First-principles data

At the LDA level, Y4FeZn3 (P4/mmm) shows a total magnetic moment per atom of 0.09 μB per atom.

At the optB88-vdW level, tetragonal Mn2Pt3 (I4/mmm) (remark: not the ground state) shows a total magnetic moment per atom of 1.74 μB per atom.